Simulation summary

PET-OMat-S (machine-learned potential) run on tetragonal lanthanum osmium aluminum boride (LaOs2Al2B) in P4/mmm finished: elastic stiffness constant C44 = 75.36 GPa, VRH Poisson's ratio = 0.223, longitudinal acoustic velocity (polycrystalline average) = 5.367 km/s, transverse wave speed c_T in a polycrystalline solid = 3.205 km/s, Θ_D (elastic) = 411.0 K
DFT-PBEsol run on rhombohedral ordered PbGeS1.5Se0.5 in R-3m finished: elastic stiffness constant C44 = 59.74 GPa, VRH Poisson's ratio = 0.242, longitudinal acoustic velocity (polycrystalline average) = 4.168 km/s, transverse wave speed c_T in a polycrystalline solid = 2.431 km/s, Θ_D (elastic) = 282.8 K
PET-OMAD-S (machine-learned potential) run on rhombohedral Al1 Bi4 Ga6 P3 in R3m finished: elastic stiffness constant C44 = 20.28 GPa, VRH Poisson's ratio = 0.312, longitudinal acoustic velocity (polycrystalline average) = 3.611 km/s, transverse wave speed c_T in a polycrystalline solid = 1.889 km/s, Θ_D (elastic) = 211.6 K
PET-OMAD-S (machine-learned potential) run on hexagonal magnesium nitride in P63/mmc finished: elastic stiffness constant C44 = 82.95 GPa, VRH Poisson's ratio = 0.231, longitudinal acoustic velocity (polycrystalline average) = 8.869 km/s, transverse wave speed c_T in a polycrystalline solid = 5.245 km/s, Θ_D (elastic) = 743.5 K
PET-MAD-S 1.6 (machine-learned potential) run on TaVPd2Si4 in P4/mmm finished: elastic stiffness constant C44 = 74.54 GPa, VRH Poisson's ratio = 0.363
HISS run on cubic RuPdZn2 intermetallic in Fm-3m finished: elastic stiffness constant C44 = 111.2 GPa, VRH Poisson's ratio = 0.297, longitudinal acoustic velocity (polycrystalline average) = 5.339 km/s, transverse wave speed c_T in a polycrystalline solid = 2.871 km/s, Θ_D (elastic) = 400.3 K
PET-MAD-S 1.6 (machine-learned potential) run on trigonal Cd2 S1 Se2 Sn1 in P3m1 finished: elastic stiffness constant C44 = 30.07 GPa, VRH Poisson's ratio = 0.311, longitudinal acoustic velocity (polycrystalline average) = 3.954 km/s, transverse wave speed c_T in a polycrystalline solid = 2.069 km/s, Θ_D (elastic) = 240.9 K
PET-OMAD-S (machine-learned potential) run on trigonal C2 N1 Nb1 Zr2 in P-3m1 finished: elastic stiffness constant C44 = 182.9 GPa, VRH Poisson's ratio = 0.238, longitudinal acoustic velocity (polycrystalline average) = 7.795 km/s, transverse wave speed c_T in a polycrystalline solid = 4.573 km/s, Θ_D (elastic) = 662.7 K
MACE-MPA-0 (machine-learned potential) run on tetragonal NbPt6Ga intermetallic in P4/mmm finished: elastic stiffness constant C44 = 88.44 GPa, VRH Poisson's ratio = 0.345, longitudinal acoustic velocity (polycrystalline average) = 4.391 km/s, transverse wave speed c_T in a polycrystalline solid = 2.138 km/s, Θ_D (elastic) = 285.8 K
DFT-PBEsol run on cubic lithium hafnium iridium germanide (LiHfIrGe) in F-43m finished: elastic stiffness constant C44 = 110.4 GPa, VRH Poisson's ratio = 0.302, longitudinal acoustic velocity (polycrystalline average) = 4.635 km/s, transverse wave speed c_T in a polycrystalline solid = 2.468 km/s, Θ_D (elastic) = 333.8 K
PET-OMat-S (machine-learned potential) run on hexagonal vanadium niobium nitride (VNb5N6) in P-62m finished: elastic stiffness constant C44 = 169.4 GPa, VRH Poisson's ratio = 0.277, longitudinal acoustic velocity (polycrystalline average) = 8.351 km/s, transverse wave speed c_T in a polycrystalline solid = 4.641 km/s, Θ_D (elastic) = 701.2 K
SevenNet-0 (machine-learned potential) run on tetragonal magnesium orthogermanate in I-42d finished: elastic stiffness constant C44 = 57.89 GPa, maximum phonon frequency at Γ (simulation cell) = 743.6 1/cm, VRH Poisson's ratio = 0.318
PET-MAD-S 1.6+D3(BJ) (machine-learned potential) run on Ba2AuAs in R-3m finished: elastic stiffness constant C44 = 24.05 GPa, VRH Poisson's ratio = 0.249, longitudinal acoustic velocity (polycrystalline average) = 2.941 km/s, transverse wave speed c_T in a polycrystalline solid = 1.701 km/s, Θ_D (elastic) = 169.2 K
SevenNet-l3i5 (machine-learned potential) run on tetragonal La1 O1 Se2 Te1 in P4/nmm finished: elastic stiffness constant C44 = 13.70 GPa, VRH Poisson's ratio = 0.343, longitudinal acoustic velocity (polycrystalline average) = 3.725 km/s, transverse wave speed c_T in a polycrystalline solid = 1.821 km/s, Θ_D (elastic) = 210.3 K
MACE-MPA-0 (machine-learned potential) run on hexagonal Mn5Fe intermetallic in P-62m finished: elastic stiffness constant C44 = 58.72 GPa, VRH Poisson's ratio = 0.345, longitudinal acoustic velocity (polycrystalline average) = 6.361 km/s, transverse wave speed c_T in a polycrystalline solid = 3.091 km/s, Θ_D (elastic) = 468.1 K
PET-OMAD-S (machine-learned potential) run on tetragonal Be1 Ge1 P2 in I-42d finished: elastic stiffness constant C44 = 71.54 GPa, maximum phonon frequency at Γ (simulation cell) = 611.9 1/cm, VRH Poisson's ratio = 0.226, longitudinal acoustic velocity (polycrystalline average) = 6.862 km/s, transverse wave speed c_T in a polycrystalline solid = 4.085 km/s, Θ_D (elastic) = 521.0 K
PET-MAD-S 1.6 (machine-learned potential) run on rhombohedral ordered Sc0.5Al0.5YN2 in R-3m finished: elastic stiffness constant C44 = 122.1 GPa, VRH Poisson's ratio = 0.239, longitudinal acoustic velocity (polycrystalline average) = 7.877 km/s, transverse wave speed c_T in a polycrystalline solid = 4.614 km/s, Θ_D (elastic) = 662.0 K
MACE-MPA-0 (machine-learned potential) run on tetragonal Mg2TiSn intermetallic in P4/mmm finished: elastic stiffness constant C44 = 50.34 GPa, VRH Poisson's ratio = 0.242, longitudinal acoustic velocity (polycrystalline average) = 5.128 km/s, transverse wave speed c_T in a polycrystalline solid = 2.993 km/s, Θ_D (elastic) = 365.1 K
DFT-PBEsol run on trigonal Al2 As1 Bi3 In2 in P3m1 finished: elastic stiffness constant C44 = 15.82 GPa, VRH Poisson's ratio = 0.307, longitudinal acoustic velocity (polycrystalline average) = 3.294 km/s, transverse wave speed c_T in a polycrystalline solid = 1.737 km/s, Θ_D (elastic) = 181.4 K
PET-OMAD-S (machine-learned potential) run on Zn4Pt2GaSi in P-6m2 finished: elastic stiffness constant C44 = 29.00 GPa, VRH Poisson's ratio = 0.355, longitudinal acoustic velocity (polycrystalline average) = 4.283 km/s, transverse wave speed c_T in a polycrystalline solid = 2.029 km/s, Θ_D (elastic) = 274.6 K
DFT-PBEsol run on rhombohedral ordered Hg0.25Zn0.75Se0.5Te0.5 in R3m finished: elastic stiffness constant C44 = 18.31 GPa, VRH Poisson's ratio = 0.326, longitudinal acoustic velocity (polycrystalline average) = 3.542 km/s, transverse wave speed c_T in a polycrystalline solid = 1.799 km/s, Θ_D (elastic) = 201.0 K
sX-LDA run on hexagonal silver cyanide in P6mm finished: elastic stiffness constant C44 = -2.69 GPa
PET-OMat-S (machine-learned potential) run on tetragonal Ir2CoAl3 intermetallic in P4/mmm finished: elastic stiffness constant C44 = 126.2 GPa, VRH Poisson's ratio = 0.264, longitudinal acoustic velocity (polycrystalline average) = 5.724 km/s, transverse wave speed c_T in a polycrystalline solid = 3.241 km/s, Θ_D (elastic) = 456.0 K
PET-OMat-S (machine-learned potential) run on LuTeH in P-6m2 finished: elastic stiffness constant C44 = 72.33 GPa, VRH Poisson's ratio = 0.212, longitudinal acoustic velocity (polycrystalline average) = 4.251 km/s, transverse wave speed c_T in a polycrystalline solid = 2.571 km/s, Θ_D (elastic) = 320.1 K
MACE-MPA-0 (machine-learned potential) run on trigonal gallium lead oxide (GaPbO3) in P-31m finished: elastic stiffness constant C44 = 4.49 GPa, VRH Poisson's ratio = 0.261, longitudinal acoustic velocity (polycrystalline average) = 2.849 km/s, transverse wave speed c_T in a polycrystalline solid = 1.621 km/s, Θ_D (elastic) = 207.2 K
DFT-HSE06 run on tetragonal Cl5 Fr2 O1 W1 in I4mm finished: elastic stiffness constant C44 = 5.50 GPa, VRH Poisson's ratio = 0.288, longitudinal acoustic velocity (polycrystalline average) = 1.791 km/s, transverse wave speed c_T in a polycrystalline solid = 0.976 km/s, Θ_D (elastic) = 101.3 K
SevenNet-0 (machine-learned potential) run on rhombohedral magnesium lanthanum tantalum oxide (Mg2LaTaO6) in R-3 finished: elastic stiffness constant C44 = 61.00 GPa, VRH Poisson's ratio = 0.297, longitudinal acoustic velocity (polycrystalline average) = 6.316 km/s, transverse wave speed c_T in a polycrystalline solid = 3.393 km/s, Θ_D (elastic) = 477.9 K
MACE-MPA-0 (machine-learned potential) run on rhombohedral Cd7 S5 Se1 Te1 in R3m finished: elastic stiffness constant C44 = 26.32 GPa, VRH Poisson's ratio = 0.326, longitudinal acoustic velocity (polycrystalline average) = 3.914 km/s, transverse wave speed c_T in a polycrystalline solid = 1.991 km/s, Θ_D (elastic) = 235.9 K
MACE-MPA-0 (machine-learned potential) run on tetragonal LaYAuZn intermetallic in P4mm finished: elastic stiffness constant C44 = 26.66 GPa, VRH Poisson's ratio = 0.314, longitudinal acoustic velocity (polycrystalline average) = 3.370 km/s, transverse wave speed c_T in a polycrystalline solid = 1.755 km/s, Θ_D (elastic) = 199.8 K
PET-OMAD-S (machine-learned potential) run on tetragonal copper silver aluminum sulfide (Cu2AgAlS4) in I-42m finished: elastic stiffness constant C44 = 22.28 GPa, VRH Poisson's ratio = 0.411
PET-MAD-S 1.6 (machine-learned potential) run on rhombohedral hafnium zirconium nitride (Hf2ZrN2) in R3m finished: elastic stiffness constant C44 = 47.76 GPa, VRH Poisson's ratio = 0.301, longitudinal acoustic velocity (polycrystalline average) = 5.043 km/s, transverse wave speed c_T in a polycrystalline solid = 2.691 km/s, Θ_D (elastic) = 370.5 K
PET-OMAD-S (machine-learned potential) run on trigonal scandium nickel phosphide (ScNi2P2) in P-3m1 finished: elastic stiffness constant C44 = 57.16 GPa, VRH Poisson's ratio = 0.309, longitudinal acoustic velocity (polycrystalline average) = 6.379 km/s, transverse wave speed c_T in a polycrystalline solid = 3.356 km/s, Θ_D (elastic) = 462.6 K